Computed values

AuPdV (space group #59), 2 + 2 superlattice / SevenNet-l3i5 (machine-learned potential) / formation energy from the elements -0.1 eV per atom
CdHgOTe (space group #24), 1 + 1 superlattice / GGA-PBEsol / formation energy from the elements -0.4 eV per atom
CoFeZr4 (space group #97) / DFT-LDA (remark: doubtful: it includes the strain energy of another functional's geometry) / formation energy from the elements -0.2 eV per atom
Ga4LaMg (space group #216) / r2SCAN+SOC / formation energy from the elements -0.3 eV per atom